Calculated properties

compound	space group	case	functional	remark	result	experiment
HfVO₄F	P4/n, No. 85	-	r²SCAN+rVV10	-	G-modulus 44 GPa; Young's modulus (Y) 100 GPa	-
Pb₂Y₇Bi₆CdTe₂₄	R3m, No. 160	-	r²SCAN+rVV10	-	K0 27 GPa	-
NbNiP	Pnma	neutral Ni vacancy	r²SCAN	-	change in total cell magnetization due to one vacancy 0.00 μB	-
SrZn₃S₄ (strontium zinc sulfide)	I4̄2m, No. 121	-	r²SCAN+rVV10	-	atomic volume 21 Å³/atom	-
Zr-Pt-Sn compound ZrPtSn	F4̄3m, No. 216	(1 1 1) surface plane	r²SCAN	-	surface formation energy 1.7 J m-2	-
RbSc(CO₃)₂	R3̄, No. 148	boron atom occupying a carbon lattice site	the study of a defect (r²SCAN, against HSE06's band edges, with one trapped carrier's self-interaction removed)	-	formation energy of the dopant with the Fermi level at midgap 0.02 eV	-
Lu₂Mg₂O₅ (lutetium magnesium oxide)	Cmcm, No. 63	-	r²SCAN	-	magnetization M 0.0 μ_B/atom	-
InSiO2(AsO4)	C2	neutral O vacancy	r²SCAN	-	change in total cell magnetization due to one vacancy 0.00 μB	-
K₂B₃C₂N	C2, No. 5	-	r²SCAN+rVV10	-	calculated density 1.43 g/cm³; decomposition energy ΔEd (compound minus competing phases) 114 meV atom⁻¹; cohesion energy 5.48 eV per atom; D(EF) 0.24 per eV per atom	-
manganese disilicide	Fddd, No. 70	-	r²SCAN	-	ΔHf -0.1 eV per atom	-
Mo2TcGe3Si3	Cmme	interstitial H	r²SCAN	-	binding energy of an extra hydrogen atom to the host lattice -1.33 eV; relaxation volume of one H interstitial 6.8 Å³; change in total magnetization of the cell upon insertion of one H atom 0.00 μB	-
CoNiSb (cobalt nickel antimonide)	F4̄3m, No. 216	-	r²SCAN	-	G-modulus 40 GPa; Young's modulus (Y) 108 GPa	-
BaBe₃O₄ (barium beryllium oxide)	P6₃22, No. 182	-	HSE06	-	calculated energy band gap 5.9 eV	-
AlGeTe	R3̄m, No. 166	-	r²SCAN+rVV10	-	magnetization M 0.0 μ_B/atom	-
Ca₂(O₂)(OH)₂	C2/m, No. 12	-	r²SCAN	-	calculated density 2.62 g/cm³; cohesion energy 4.58 eV per atom	-
lutetium tungstate	Pbcn, No. 60	-	r²SCAN	-	magnetization M 0.0 μ_B/atom	-
chalcopyrite GaAlN₂	-	-	an optimally tuned hybrid with spin-orbit coupling	-	calculated energy band gap 4.8 eV	-
CsAlTiO₄ (cesium aluminum titanium oxide)	Pna2₁, No. 33	-	HSE06	-	calculated energy band gap 6.2 eV	-
half-Heusler ScPtSb	-	(1 0 0) surface plane	r²SCAN	-	surface formation energy 1.4 J m-2	-
germanium disulphide	P4₂/nmc, No. 137	-	r²SCAN+D4	-	calculated density 3.39 g/cm³; decomposition energy ΔEd (compound minus competing phases) 29 meV atom⁻¹	GeS2 (phase not stated): density 2.9 g/cm³
Nb5SbSe3	Cm	-	r²SCAN+rVV10	-	ΔHf -0.7 eV per atom	-
CrTa₅Te₄ (chromium tantalum telluride)	Cmmm, No. 65	(0 1 0) surface plane, spin polarization neglected	r²SCAN+rVV10	-	surface formation energy 0.2 J m-2	-
Cu₃Cd₂In₃Si₄S₁₆	P4̄, No. 81	-	r²SCAN	-	high-frequency dielectric constant ε∞ (r2SCAN) 5.85	-
sodium metabismuthate	Pn3̄, No. 201	-	r²SCAN	-	calculated density 6.09 g/cm³; decomposition energy ΔEd (compound minus competing phases) 68 meV atom⁻¹; cohesion energy 3.58 eV per atom	NaBiO3 (R-3): density 6.5 g/cm³ (given as relative density)
NH₄Mo₃S₆·NH₃	P1̄, No. 2	-	r²SCAN+rVV10	-	G-modulus 20 GPa; Young's modulus (Y) 53 GPa	-
PbCu₁₆Be₇Ge₇SiTe₃₂	P1, No. 1	-	HSEsol	-	ΔHf -0.2 eV per atom	-
Si₆P₂S₉	P4̄3m, No. 215	-	HSE06	-	magnetization M 0.0 μ_B/atom	-
Ca-Pt compound Ca₂Pt	Pnma, No. 62	-	r²SCAN	-	calculated density 5.86 g/cm³; decomposition energy ΔEd (compound minus competing phases) 12 meV atom⁻¹; cohesion energy 4.09 eV per atom; D(EF) 0.32 per eV per atom	-
La3YTe6	R3	-	r²SCAN+rVV10	-	calculated density 5.34 g/cm³; decomposition energy ΔEd (compound minus competing phases) 117 meV atom⁻¹; cohesion energy 4.93 eV per atom	-
MgPt₃In₅Te (magnesium platinum indium telluride)	Fmm2, No. 42	-	RPBE	−0.47 eV on another face	energy of oxygen adsorption with the revised Perdew–Burke–Ernzerhof (RPBE) functional -0.21 eV	-
Ba₂Th₃O₈ (barium thorium oxide)	P1̄, No. 2	-	HSE06	-	atomic volume 19 Å³/atom	-
PtGeSbS4Cl3	P-1	Ga on Ge's site	the study of a defect (r²SCAN+rVV10, against HSE06's band edges, with one trapped carrier's self-interaction removed)	-	ΔEf of the defect at midgap under optimal growth conditions for its formation 0.72 eV	-